Relaxed structures from a DFT study of these cases:
- an O vacancy with added NH near the interface of Al2O3 on GaN(0001)
- an O vacancy near the interface of Al2O3 on GaN(0001)

They can include metastable forms and reference structures, such as a clean host or a free molecule. Learned potentials proposed many of the starting structures, and made any amorphous part.

A periodic cell (Al52Ga75H5N76O78), relaxed in r2SCAN:
286
Lattice="11.4785 0 0 -0.4415 11.47 0 -0.3313 -0.3754 23.6772" pbc="T T T"
N 7.859 5.5 0.04
N 0.791 10.091 0.037
N 8.737 2.459 0.11
N 2.522 4.007 0.085
N 10.95 4.789 0.126
N 6.537 0.175 0.232
N 0.333 1.69 0.191
N 4.747 6.267 0.169
N 6.961 8.556 0.152
N 3.904 9.367 0.192
N 1.682 7.064 0.251
N 10.043 7.834 0.29
N 9.153 10.891 0.285
Ga 5.157 1.487 0.675
Ga 2.155 2.196 0.705
Ga 7.352 3.74 0.676
Ga 2.542 10.629 0.746
Ga 10.471 3.011 0.77
Ga 4.31 4.47 0.753
Ga 1.221 5.245 0.804
Ga 9.573 6.007 0.804
Ga 6.553 6.752 0.774
Ga 3.48 7.575 0.819
Ga 0.34 8.359 0.833
Ga 5.668 9.831 0.828
Ga 10.964 11.34 0.799
Ga 8.298 0.734 0.851
Ga 8.683 9.085 0.886
N 5.182 1.446 2.664
N 2.108 2.205 2.674
N 10.498 2.975 2.721
N 7.393 3.732 2.675
N 4.304 4.493 2.714
N 1.224 5.266 2.744
N 6.527 6.79 2.732
N 2.537 10.626 2.709
N 10.95 11.378 2.74
N 8.285 0.696 2.778
N 9.608 6.018 2.753
N 3.434 7.566 2.755
N 0.35 8.334 2.767
N 8.72 9.094 2.807
N 5.646 9.859 2.763
Ga 3.429 0.94 3.343
Ga 5.637 3.219 3.335
Ga 6.504 0.189 3.368
Ga 0.35 1.701 3.36
Ga 8.723 2.488 3.372
Ga 2.545 3.979 3.361
Ga 10.937 4.752 3.387
Ga 7.836 5.501 3.363
Ga 4.759 6.276 3.358
Ga 1.669 7.047 3.393
Ga 10.054 7.806 3.39
Ga 6.953 8.571 3.406
Ga 3.866 9.361 3.371
Ga 0.792 10.116 3.401
Ga 9.175 10.887 3.399
N 6.513 0.185 5.317
N 3.42 0.939 5.302
N 0.342 1.695 5.318
N 8.735 2.472 5.328
N 5.638 3.226 5.295
N 2.536 3.984 5.319
N 10.936 4.749 5.34
N 7.843 5.518 5.314
N 4.754 6.291 5.311
N 1.658 7.043 5.34
N 10.056 7.808 5.339
N 6.962 8.589 5.347
N 3.862 9.359 5.321
N 0.778 10.108 5.343
N 9.179 10.883 5.347
Ga 4.31 4.501 5.928
Ga 3.427 7.569 5.949
Ga 11.385 -0.083 5.993
Ga 8.283 0.683 5.965
Ga 5.181 1.45 5.951
Ga 2.099 2.203 5.975
Ga 10.503 2.964 5.981
Ga 7.401 3.739 5.955
Ga 1.219 5.26 5.984
Ga 9.605 6.024 5.967
Ga 6.525 6.797 5.952
Ga 0.338 8.323 5.983
Ga 8.74 9.093 5.976
Ga 5.63 9.872 5.958
Ga 2.539 10.632 5.971
N -0.082 -0.094 7.949
N 8.286 0.671 7.918
N 5.169 1.453 7.898
N 2.091 2.202 7.937
N 10.512 2.952 7.942
N 7.407 3.74 7.905
N 4.307 4.514 7.872
N 9.601 6.021 7.917
N 6.534 6.816 7.897
N 3.419 7.576 7.895
N 0.336 8.316 7.933
N 8.758 9.092 7.926
N 5.629 9.886 7.902
N 2.525 10.634 7.918
N 1.209 5.257 7.952
Ga 8.73 2.453 8.544
Ga 5.627 3.236 8.51
Ga 2.565 3.981 8.543
Ga 4.759 6.305 8.489
Ga 6.97 8.62 8.518
Ga 3.859 9.369 8.53
Ga 6.504 0.205 8.56
Ga 3.417 0.933 8.583
Ga 0.343 1.669 8.628
Ga 10.899 4.749 8.579
Ga 7.836 5.529 8.558
Ga 1.665 7.056 8.561
Ga 10.058 7.789 8.584
Ga 0.784 10.084 8.608
Ga 9.187 10.881 8.58
N 5.622 3.259 10.438
N 4.771 6.328 10.412
N 6.479 0.256 10.509
N 3.393 0.93 10.541
N 8.733 2.455 10.482
N 2.594 3.98 10.506
N 7.806 5.536 10.522
N 1.676 7.028 10.528
N 10.059 7.755 10.54
N 6.98 8.671 10.451
N 3.85 9.387 10.459
N 9.21 10.888 10.528
N 0.339 1.635 10.626
N 10.868 4.744 10.556
N 0.796 10.019 10.574
Ga 1.218 5.223 11.003
Ga 10.469 2.929 11.141
Ga 7.385 3.721 11.052
Ga 4.369 4.568 11.075
Ga 6.501 6.873 11.063
Ga 3.47 7.59 11.076
Ga 8.765 9.111 11.093
Ga 5.619 9.927 11.068
Ga 8.273 0.671 11.18
Ga 5.137 1.528 11.177
Ga 2.116 2.217 11.199
Ga 0.333 8.233 11.24
Ga 2.537 10.613 11.195
Ga 9.528 6.02 11.272
Ga -0.516 11.269 11.296
H 8.317 0.623 12.714
O 1.095 5.019 12.838
O 6.555 7.378 12.836
O 7.315 3.367 12.878
O 4.783 4.796 12.915
N 3.733 7.572 12.933
O 9.064 8.951 12.923
O 5.353 10.023 12.89
O 4.771 1.954 12.957
O 1.834 2.446 13.041
O 10.394 2.998 13.082
O 9.024 6.129 13.135
O -0.252 10.698 13.092
O 2.559 10.812 13.09
O 0.241 7.847 13.163
H 2.981 8.111 13.36
Al 5.607 3.325 13.744
Al 8.123 7.662 13.659
Al 0.511 3.574 13.79
Al 5.303 8.392 13.816
Al 8.73 2.9 13.884
Al 0.827 6.359 13.944
Al 4.17 10.91 13.944
Al 4.005 6.036 13.963
Al 10.562 9.191 14.069
Al 1.129 11.139 14.298
Al 2.858 2.405 14.513
O 8.651 1.333 14.758
O -0.298 5.232 14.841
O 2.392 6.167 14.815
Al 9.334 5.735 14.916
O 6.959 8.613 14.857
O 5.537 0.48 15.017
O 4.108 3.635 14.992
O 4.25 9.433 14.986
O 5.075 6.836 15.095
O 9.658 7.623 15.104
O 3.052 0.746 15.207
O 0.414 0.78 15.168
O 6.638 2.984 15.234
O 8.972 4.013 15.185
O 0.721 9.626 15.231
O 9.437 10.24 15.215
Al 10.141 0.496 15.369
O 1.362 3.137 15.357
Al 7.024 1.181 15.598
O 7.528 5.942 15.644
Al 7.955 9.637 15.945
Al 6.495 7.309 16.137
Al 7.46 4.223 16.292
Al 4.502 0.844 16.503
Al 0.626 1.968 16.63
Al -0.177 5.059 16.644
Al 2.393 6.485 16.553
O 7.252 11.092 16.562
Al 4.344 3.976 16.728
Al 4.064 9.159 16.675
O 10.328 1.427 16.846
O 2.575 8.217 16.853
Al 0.975 9.122 16.897
O 9.712 5.825 16.964
O 0.723 6.482 16.964
Al 9.625 7.612 17.024
O 7.97 8.267 17.083
O 6.148 1.443 17.215
O 3.815 2.375 17.272
O 5.922 4.536 17.374
O 3.227 5.213 17.439
O 5.327 8.063 17.361
O 10.766 8.914 17.436
O -0.025 3.542 17.508
O 3.971 10.759 17.465
O 8.501 3.816 17.776
Al 9.567 2.459 18.026
Al 7.148 0.369 18.083
O 1.513 1.389 18.11
O 1.557 9.864 18.481
Al 9.054 5.361 18.699
O 8.494 1.192 18.761
Al 3.292 2.323 18.96
O 9.698 7.23 19.003
Al 5.069 7.683 19.074
Al 10.264 9.303 19.122
Al 1.528 -0.015 19.212
Al 5.888 4.643 19.203
O 5.903 10.8 19.257
O -0.634 11.022 19.316
Al 0.304 3.473 19.392
O 2.125 3.675 19.352
O 10.704 4.963 19.444
Al 2.929 5.316 19.388
O 4.648 6.017 19.435
O 3.744 8.82 19.429
O 8.675 10.125 19.355
Al 4.088 10.661 19.365
O 10.565 2.196 19.509
O 1.683 6.645 19.477
O 3.392 0.612 19.604
Al 9.859 0.503 19.683
O 4.797 3.279 19.669
O 7.532 5.212 19.708
Al 1.942 8.45 19.657
Al -0.192 6.668 19.811
O 6.497 8.098 19.944
Al 7.108 9.692 19.872
O 0.114 8.505 20.079
O 1.576 -0.273 21.142
O 6.726 2.089 21.341
O 0.531 3.628 21.316
O 3.044 5.131 21.309
O 3.975 10.628 21.329
O 9.317 0.631 21.415
O 5.803 4.773 21.533
O 2.037 8.658 21.477
O 3.401 2.289 21.56
Al 5.233 2.942 21.557
O 8.959 3.859 21.582
O 10.782 6.319 21.555
O 7.237 9.762 21.641
Al 3.162 0.463 21.682
Al 7.6 5.133 21.653
O 8.019 6.923 21.728
O 4.826 7.646 21.747
O 10.022 9.265 21.738
Al 0.472 9.597 21.767
Al 8.342 2.135 21.898
Al 2.23 3.642 21.875
Al 10.604 4.522 21.923
Al 6.629 8.071 21.893
Al 4.476 5.898 21.985
Al 3.662 9.009 22.016
Al 9.628 7.527 22.141
Al 8.761 10.48 22.145
H -0.019 1.294 22.847
H 6.241 -0.229 22.888
H 1.347 6.714 22.908
N 3.089 0.513 23.655
N 5.258 2.868 23.651

A periodic cell (Al52Ga75H5N76O78, charge +1, net moment 1 μB), relaxed in r2SCAN:
286
Lattice="11.4785 0 0 -0.4415 11.47 0 -0.3313 -0.3754 23.6772" pbc="T T T"
N 7.856 5.499 0.037
N 0.794 10.093 0.04
N 8.735 2.46 0.114
N 2.52 4.009 0.088
N 10.951 4.787 0.133
N 6.535 0.175 0.239
N 0.333 1.691 0.198
N 4.748 6.267 0.165
N 6.959 8.558 0.156
N 3.902 9.367 0.196
N 1.68 7.064 0.256
N 10.043 7.836 0.293
N 9.154 10.894 0.289
Ga 5.156 1.488 0.68
Ga 2.154 2.197 0.71
Ga 7.35 3.74 0.68
Ga 10.469 3.009 0.776
Ga 4.311 4.469 0.754
Ga 1.221 5.245 0.811
Ga 9.57 6.007 0.806
Ga 6.552 6.753 0.776
Ga 3.479 7.573 0.821
Ga 0.339 8.361 0.836
Ga 5.666 9.831 0.835
Ga 2.542 10.63 0.753
Ga 10.964 11.34 0.805
Ga 8.295 0.734 0.857
Ga 8.681 9.088 0.889
N 5.176 1.443 2.671
N 2.103 2.201 2.68
N 10.49 2.97 2.728
N 7.386 3.729 2.681
N 4.299 4.489 2.717
N 6.521 6.787 2.737
N 2.532 10.622 2.716
N 10.944 11.374 2.747
N 8.277 0.692 2.785
N 1.218 5.262 2.751
N 9.6 6.015 2.756
N 3.429 7.562 2.759
N 0.344 8.33 2.771
N 8.712 9.091 2.812
N 5.639 9.855 2.771
Ga 3.423 0.936 3.348
Ga 5.631 3.215 3.339
Ga 6.497 0.185 3.374
Ga 0.343 1.697 3.363
Ga 8.714 2.483 3.377
Ga 2.54 3.975 3.363
Ga 10.929 4.749 3.387
Ga 7.829 5.497 3.366
Ga 4.753 6.271 3.361
Ga 1.663 7.044 3.394
Ga 10.046 7.802 3.391
Ga 6.946 8.568 3.411
Ga 3.86 9.356 3.376
Ga 0.786 10.112 3.404
Ga 9.167 10.884 3.403
N 6.5 0.176 5.327
N 3.411 0.93 5.312
N 0.331 1.687 5.324
N 8.72 2.462 5.338
N 5.628 3.217 5.305
N 2.527 3.976 5.325
N 10.923 4.742 5.341
N 7.83 5.509 5.322
N 4.744 6.283 5.318
N 1.646 7.036 5.344
N 10.042 7.801 5.343
N 3.852 9.351 5.332
N 0.768 10.101 5.349
N 6.947 8.583 5.357
N 9.164 10.876 5.354
Ga 4.301 4.492 5.93
Ga 3.414 7.56 5.947
Ga 11.371 -0.092 5.989
Ga 8.267 0.673 5.973
Ga 5.171 1.44 5.957
Ga 2.089 2.193 5.974
Ga 10.49 2.957 5.977
Ga 7.388 3.731 5.962
Ga 1.205 5.25 5.977
Ga 9.593 6.017 5.966
Ga 6.513 6.79 5.955
Ga 0.323 8.315 5.98
Ga 8.726 9.085 5.978
Ga 5.618 9.866 5.968
Ga 2.527 10.623 5.974
N -0.103 -0.11 7.947
N 8.26 0.656 7.935
N 5.155 1.44 7.913
N 2.078 2.187 7.942
N 10.494 2.942 7.941
N 7.39 3.728 7.921
N 4.299 4.502 7.883
N 1.191 5.243 7.949
N 9.584 6.01 7.922
N 6.518 6.808 7.906
N 3.399 7.563 7.901
N 0.316 8.305 7.934
N 8.737 9.08 7.933
N 5.61 9.878 7.926
N 2.51 10.62 7.931
Ga 8.717 2.438 8.543
Ga 5.612 3.219 8.518
Ga 2.549 3.972 8.529
Ga 4.745 6.296 8.484
Ga 1.639 7.04 8.545
Ga 6.953 8.608 8.528
Ga 3.839 9.351 8.528
Ga 6.481 0.196 8.589
Ga 3.405 0.919 8.584
Ga 0.321 1.655 8.61
Ga 10.881 4.737 8.575
Ga 7.819 5.522 8.559
Ga 10.038 7.778 8.582
Ga 0.763 10.071 8.603
Ga 9.168 10.868 8.582
N 4.746 6.327 10.419
N 8.722 2.433 10.486
N 5.606 3.237 10.465
N 2.582 3.97 10.495
N 7.783 5.525 10.53
N 1.64 7.007 10.523
N 10.035 7.741 10.541
N 6.957 8.656 10.468
N 3.825 9.362 10.478
N 9.185 10.873 10.532
N 6.435 0.249 10.568
N 3.377 0.912 10.557
N 0.313 1.615 10.603
N 10.851 4.73 10.561
N 0.774 10.005 10.572
Ga 7.385 3.706 11.033
Ga 1.197 5.2 11
Ga 3.415 7.555 11.034
Ga 2.079 2.204 11.149
Ga 10.461 2.912 11.132
Ga 4.352 4.562 11.055
Ga 6.48 6.859 11.084
Ga 8.745 9.098 11.099
Ga 5.598 9.901 11.091
Ga 8.256 0.656 11.196
Ga 5.082 1.534 11.217
Ga 0.303 8.222 11.235
Ga 2.507 10.594 11.198
Ga 9.511 6.008 11.274
Ga -0.54 11.256 11.288
H 8.308 0.598 12.731
O 1.145 5.004 12.843
O 7.346 3.321 12.867
O 4.885 4.858 12.861
O 6.539 7.361 12.859
N 3.675 7.715 12.935
O 9.049 8.94 12.93
O 5.272 9.927 12.911
O 4.609 2.128 13.049
O 1.832 2.405 12.983
O 10.432 2.982 13.078
O 9.02 6.114 13.142
O -0.266 10.689 13.084
O 2.549 10.766 13.094
O 0.235 7.833 13.155
H 2.919 8.246 13.374
Al 5.704 3.391 13.709
Al 8.121 7.644 13.67
Al 0.571 3.538 13.779
Al 8.787 2.89 13.87
Al 0.824 6.348 13.936
Al 5.321 8.331 13.903
Al 4.128 10.85 14.012
Al 10.553 9.18 14.07
Al 4.082 5.697 14.208
Al 3.019 2.385 14.331
Al 1.115 11.126 14.275
O 2.443 6.261 14.749
O 8.675 1.343 14.762
O -0.277 5.205 14.833
Al 9.346 5.728 14.926
O 6.962 8.598 14.878
O 5.589 0.465 14.959
O 4.11 3.945 14.974
O 4.267 9.399 15.05
O 3.147 0.741 15.143
O 5.087 6.812 15.101
O 9.658 7.625 15.102
O 0.454 0.783 15.158
O 6.59 3.001 15.242
O 8.953 4.01 15.169
O 0.726 9.616 15.217
O 9.451 10.251 15.213
O 1.499 3.114 15.29
Al 10.178 0.506 15.373
Al 7.052 1.174 15.582
O 7.532 5.941 15.649
Al 7.976 9.633 15.947
Al 6.526 7.308 16.185
Al 7.461 4.224 16.299
Al 4.545 0.855 16.478
Al 2.408 6.545 16.526
Al 0.707 2.01 16.588
Al -0.147 5.1 16.641
O 7.269 11.087 16.555
Al 4.082 9.176 16.747
O 10.384 1.485 16.813
Al 4.359 4.036 16.761
O 9.728 5.825 16.942
O 0.721 6.572 16.85
O 2.589 8.25 16.87
Al 0.969 9.116 16.888
Al 9.639 7.613 17.037
O 7.981 8.264 17.09
O 6.178 1.441 17.19
O 3.851 2.409 17.201
O 5.94 4.569 17.396
O 3.219 5.267 17.42
O 5.339 8.049 17.38
O 10.758 8.938 17.429
O 0.086 3.585 17.467
O 3.999 10.796 17.473
O 8.521 3.82 17.764
Al 9.576 2.457 18.006
Al 7.167 0.366 18.075
O 1.579 1.409 18.083
O 1.554 9.877 18.467
O 8.521 1.191 18.736
Al 9.066 5.363 18.696
Al 3.285 2.323 18.899
O 9.705 7.224 18.982
Al 5.076 7.688 19.102
Al 10.285 9.344 19.114
Al 1.552 0.002 19.201
Al 5.895 4.649 19.24
O 2.149 3.69 19.329
O 5.924 10.812 19.261
O -0.616 11.059 19.293
Al 0.329 3.498 19.368
O 10.73 4.979 19.402
Al 2.925 5.337 19.393
O 4.644 6.023 19.44
O 1.673 6.663 19.444
O 3.752 8.843 19.405
O 8.693 10.14 19.362
Al 4.11 10.687 19.387
O 10.589 2.221 19.472
O 3.407 0.63 19.599
O 4.796 3.271 19.643
Al 1.944 8.47 19.646
Al 9.879 0.529 19.686
O 7.551 5.213 19.71
Al -0.196 6.682 19.814
O 6.512 8.108 19.949
Al 7.127 9.701 19.881
O 0.113 8.52 20.071
O 1.586 -0.267 21.134
O 6.732 2.096 21.332
O 0.542 3.646 21.299
O 3.037 5.146 21.307
O 3.979 10.636 21.331
O 9.332 0.647 21.412
O 5.804 4.773 21.506
O 10.774 6.318 21.546
O 2.043 8.665 21.465
O 3.409 2.298 21.573
Al 5.23 2.935 21.55
O 8.97 3.861 21.58
O 7.247 9.772 21.648
Al 3.163 0.475 21.691
Al 7.608 5.137 21.657
O 8.021 6.928 21.731
O 4.827 7.654 21.735
O 10.031 9.274 21.742
Al 0.479 9.606 21.772
Al 8.343 2.142 21.906
Al 2.235 3.649 21.88
Al 10.612 4.52 21.933
Al 6.635 8.08 21.9
Al 4.477 5.903 21.981
Al 3.663 9.016 22.023
Al 9.63 7.534 22.145
Al 8.772 10.492 22.149
H 6.241 -0.231 22.895
H -0.02 1.294 22.853
H 1.347 6.711 22.912
N 3.088 0.514 23.66
N 5.26 2.868 23.651

A periodic cell (Al52Ga75H5N76O78, charge +1, net moment 1 μB), relaxed in r2SCAN:
286
Lattice="11.4785 0 0 -0.4415 11.47 0 -0.3313 -0.3754 23.6772" pbc="T T T"
N 7.861 5.501 0.035
N 0.796 10.092 0.033
N 8.739 2.461 0.107
N 2.526 4.011 0.09
N 10.953 4.792 0.129
N 6.54 0.176 0.231
N 0.337 1.693 0.19
N 4.749 6.269 0.165
N 6.962 8.556 0.151
N 3.905 9.367 0.196
N 1.684 7.066 0.251
N 10.046 7.836 0.29
N 9.158 10.891 0.29
Ga 5.161 1.49 0.674
Ga 2.157 2.198 0.706
Ga 7.355 3.742 0.673
Ga 2.544 10.632 0.747
Ga 10.473 3.012 0.768
Ga 4.315 4.473 0.754
Ga 1.222 5.249 0.807
Ga 9.573 6.009 0.805
Ga 6.556 6.752 0.773
Ga 3.48 7.573 0.82
Ga 0.342 8.362 0.832
Ga 5.671 9.833 0.829
Ga 10.969 11.342 0.798
Ga 8.301 0.736 0.85
Ga 8.684 9.086 0.886
N 5.183 1.449 2.662
N 2.11 2.208 2.674
N 10.499 2.977 2.719
N 7.393 3.734 2.673
N 4.306 4.495 2.714
N 1.224 5.269 2.746
N 6.527 6.791 2.731
N 2.538 10.629 2.708
N 10.953 11.38 2.739
N 8.286 0.698 2.776
N 9.608 6.02 2.753
N 3.434 7.566 2.755
N 0.351 8.336 2.767
N 8.72 9.095 2.807
N 5.647 9.86 2.763
Ga 3.43 0.942 3.34
Ga 5.638 3.221 3.332
Ga 6.506 0.192 3.364
Ga 0.35 1.703 3.356
Ga 8.724 2.491 3.367
Ga 2.547 3.982 3.358
Ga 10.937 4.754 3.384
Ga 7.836 5.503 3.36
Ga 4.761 6.278 3.358
Ga 1.669 7.049 3.392
Ga 10.055 7.808 3.387
Ga 6.954 8.572 3.402
Ga 3.866 9.362 3.366
Ga 0.793 10.118 3.398
Ga 9.177 10.889 3.393
N 6.513 0.186 5.314
N 3.419 0.942 5.301
N 0.342 1.698 5.315
N 8.735 2.475 5.325
N 5.638 3.228 5.296
N 2.536 3.988 5.319
N 10.935 4.752 5.339
N 7.841 5.52 5.314
N 4.754 6.293 5.313
N 1.657 7.046 5.34
N 10.054 7.81 5.338
N 6.961 8.588 5.344
N 3.859 9.361 5.318
N 0.778 10.111 5.342
N 9.181 10.883 5.342
Ga 5.181 1.451 5.942
Ga 7.401 3.74 5.948
Ga 4.31 4.504 5.924
Ga 6.524 6.799 5.949
Ga 3.426 7.572 5.943
Ga 5.629 9.871 5.944
Ga 11.385 -0.079 5.985
Ga 8.286 0.685 5.95
Ga 2.098 2.206 5.966
Ga 10.504 2.966 5.974
Ga 1.218 5.262 5.978
Ga 9.604 6.027 5.96
Ga 0.335 8.326 5.976
Ga 8.738 9.095 5.969
Ga 2.538 10.634 5.964
N -0.082 -0.088 7.945
N 8.291 0.673 7.904
N 5.17 1.452 7.896
N 2.088 2.207 7.931
N 10.512 2.954 7.94
N 7.406 3.742 7.904
N 4.306 4.516 7.876
N 9.596 6.023 7.915
N 6.531 6.818 7.899
N 3.415 7.58 7.895
N 0.33 8.32 7.93
N 8.752 9.094 7.923
N 5.624 9.881 7.891
N 2.522 10.637 7.917
N 1.207 5.26 7.951
Ga 6.514 0.194 8.526
Ga 8.73 2.453 8.531
Ga 5.628 3.237 8.494
Ga 2.561 3.983 8.534
Ga 4.756 6.31 8.48
Ga 1.659 7.06 8.546
Ga 6.965 8.623 8.511
Ga 3.857 9.373 8.52
Ga 3.411 0.939 8.566
Ga 0.344 1.674 8.621
Ga 10.895 4.752 8.568
Ga 7.833 5.531 8.551
Ga 10.052 7.792 8.574
Ga 0.778 10.088 8.595
Ga 9.188 10.883 8.566
N 5.622 3.252 10.439
N 4.766 6.332 10.416
N 6.5 0.233 10.473
N 3.393 0.946 10.536
N 8.732 2.454 10.473
N 2.59 3.984 10.504
N 10.863 4.748 10.549
N 7.796 5.535 10.521
N 1.661 7.036 10.523
N 10.048 7.758 10.534
N 6.967 8.677 10.453
N 3.841 9.393 10.458
N 9.211 10.89 10.518
N 0.346 1.641 10.633
N 0.786 10.026 10.567
Ga 7.39 3.72 11.047
Ga 1.211 5.228 10.988
Ga 5.171 1.498 11.073
Ga 10.468 2.932 11.124
Ga 4.365 4.568 11.053
Ga 6.5 6.88 11.056
Ga 3.435 7.603 11.056
Ga 8.756 9.116 11.08
Ga 5.607 9.93 11.077
Ga 8.279 0.669 11.166
Ga 2.112 2.231 11.212
Ga 0.318 8.242 11.225
Ga 2.522 10.62 11.171
Ga 9.522 6.022 11.262
Ga -0.522 11.277 11.285
H 8.304 0.616 12.701
O 1.094 5.047 12.824
O 6.561 7.413 12.833
O 7.319 3.325 12.871
O 4.8 4.677 12.903
N 3.902 7.465 12.864
O 9.047 8.968 12.916
O 5.279 10.107 12.913
O 4.966 1.668 12.97
O 1.868 2.5 13.077
O 10.398 2.995 13.069
O 9.01 6.131 13.122
O -0.262 10.716 13.095
O 2.554 10.895 13.059
O 0.227 7.874 13.159
Al 4.639 -0.06 13.713
Al 5.641 3.229 13.729
Al 8.132 7.668 13.665
Al 0.482 3.625 13.779
Al 5.319 8.447 13.778
Al 8.744 2.873 13.87
Al 0.832 6.389 13.928
Al 4.067 5.961 13.967
Al 10.546 9.198 14.037
Al 1.134 11.158 14.265
Al 2.76 2.479 14.631
H 3.189 9.045 14.678
O 8.676 1.315 14.757
O -0.306 5.236 14.804
O 2.425 6.226 14.761
Al 9.323 5.728 14.901
O 6.905 8.662 14.869
O 4.102 3.635 14.983
O 4.055 9.36 14.989
O 5.614 0.342 15.112
O 3.149 0.811 15.141
O 5.077 6.815 15.114
O 9.632 7.627 15.081
O 0.452 0.789 15.188
O 6.629 2.938 15.239
O 8.965 4 15.164
O 0.806 9.648 15.22
O 9.458 10.23 15.214
Al 10.166 0.485 15.375
O 1.289 3.191 15.398
Al 7.073 1.148 15.641
O 7.527 5.936 15.618
Al 7.967 9.64 15.958
Al 6.497 7.303 16.134
Al 7.466 4.21 16.284
Al 4.548 0.838 16.522
Al 2.405 6.471 16.524
Al -0.178 5.028 16.614
O 7.322 11.104 16.616
Al 0.595 1.964 16.67
Al 4.373 3.975 16.73
Al 4.046 9.149 16.79
O 10.324 1.4 16.862
O 9.718 5.816 16.935
O 0.737 6.442 16.912
O 2.561 8.204 16.86
Al 0.978 9.147 16.897
Al 9.631 7.601 17.016
O 7.971 8.248 17.062
O 6.177 1.441 17.246
O 3.828 2.372 17.258
O 5.944 4.532 17.368
O 3.244 5.207 17.409
O 5.341 8.071 17.365
O 10.773 8.913 17.41
O -0.072 3.527 17.524
O 3.98 10.767 17.48
O 8.511 3.812 17.764
Al 9.596 2.472 18.042
Al 7.183 0.384 18.13
O 1.533 1.383 18.098
O 1.565 9.872 18.472
Al 9.059 5.36 18.687
O 8.515 1.223 18.801
Al 3.298 2.328 18.955
O 9.707 7.231 18.973
Al 5.084 7.678 19.089
Al 10.272 9.308 19.106
Al 1.539 -0.012 19.216
Al 5.899 4.64 19.209
O 2.125 3.681 19.323
O 8.682 10.128 19.338
O 5.916 10.802 19.273
O -0.622 11.021 19.302
Al 0.308 3.491 19.415
O 10.704 4.97 19.44
Al 2.934 5.317 19.38
O 4.652 6.014 19.414
O 3.752 8.827 19.383
Al 4.105 10.674 19.399
O 10.601 2.19 19.524
O 1.685 6.646 19.454
O 3.401 0.619 19.603
Al 1.946 8.45 19.647
Al 9.88 0.509 19.697
O 4.797 3.279 19.656
O 7.542 5.213 19.7
Al -0.191 6.671 19.807
O 6.515 8.095 19.942
Al 7.125 9.689 19.878
O 0.118 8.506 20.062
O 1.582 -0.271 21.137
O 6.729 2.091 21.334
O 0.544 3.653 21.316
O 3.05 5.133 21.297
O 3.975 10.623 21.328
O 9.33 0.629 21.422
O 5.807 4.777 21.516
O 10.785 6.326 21.549
O 2.045 8.66 21.461
O 3.401 2.296 21.555
Al 5.237 2.943 21.559
O 8.967 3.86 21.578
O 7.251 9.759 21.643
Al 3.161 0.469 21.69
Al 7.607 5.134 21.653
O 8.026 6.923 21.725
O 4.826 7.65 21.727
O 10.032 9.267 21.732
Al 0.477 9.599 21.766
Al 8.345 2.135 21.896
Al 2.237 3.652 21.887
Al 10.606 4.531 21.93
Al 6.636 8.071 21.897
Al 4.479 5.899 21.983
Al 3.662 9.007 22.028
Al 9.632 7.531 22.144
Al 8.771 10.48 22.153
H -0.016 1.295 22.846
H 6.246 -0.227 22.887
H 1.348 6.714 22.907
N 5.26 2.871 23.645
N 3.092 0.516 23.654
